Calculated properties

Crystal & System & Theory & Remark & Electronic energy of the transition state relative to the separated reactants (Ge-O forms, H-O forms, Ge-H breaks, O-O breaks and H transfer) [kJ/mol] \\
\hline
the aqueous oxidation of the Ge-H bond of GeH2(GeH3)-H (a cluster model of germanium) by H2O2 with NH3 & 3 further explicit waters, etchant at 1 mol/L, its parts already together, one-step oxidation & ωB97M-V/SMD//B3LYP-D4 & this method missed its lab check; probably too high, as this functional overestimates saddles with a long O-O bond & 112.3 \\